Simulation summary

Formula, Symmetry, Case, Functional, Remark, ΔH_sol (elemental solute reference) [eV]
ZrRhSn, P-62c, dilute Bi solute, r2SCAN, it replaces Sn; with a chemical potential of -0.77 eV for the replaced atom, 0.13
CoMnGe, "Pnma, orthorhombic", dilute-limit Ga incorporation, r2SCAN, it replaces Ge; with a chemical potential of 0.0 eV for the replaced atom, 0.26